Computed values

Crystal  Space group  Method  Result
AgIr3Y4  P4/mmm  DFT (r2SCAN)  electrons per atom (filled shells, Y 4d) 2.1; band centre from the Fermi level (filled shells, Y 4d) -2.72 eV; electrons per atom (filled shells, Ir 5d) 8.1; band centre from the Fermi level (filled shells, Ir 5d) -2.52 eV; electrons per atom (filled shells, Ag 4d) 9.7; band centre from the Fermi level (filled shells, Ag 4d) -5.63 eV
AsRhSn  P2_1/c  DFT (r2SCAN)  electrons per atom (filled shells, Rh 4d) 8.4; band centre from the Fermi level (filled shells, Rh 4d) -2.75 eV; electrons per atom (filled shells, Sn 5s) 1.5; band centre from the Fermi level (filled shells, Sn 5s) -6.81 eV; electrons per atom (filled shells, Sn 5p) 2.3; band centre from the Fermi level (filled shells, Sn 5p) -2.88 eV
Ta6W  C2/m  DFT (r2SCAN)  electrons per atom (filled shells, Ta 5d) 4.0; band centre from the Fermi level (filled shells, Ta 5d) -1.82 eV; electrons per atom (filled shells, W 5d) 5.0; band centre from the Fermi level (filled shells, W 5d) -2.01 eV
CaNi2P2  I4/mmm  DFT (r2SCAN)  electrons per atom (filled shells, Ni 3d) 8.9; band centre from the Fermi level (filled shells, Ni 3d) -2.33 eV; electrons per atom (filled shells, P 3p) 4.0; band centre from the Fermi level (filled shells, P 3p) -4.80 eV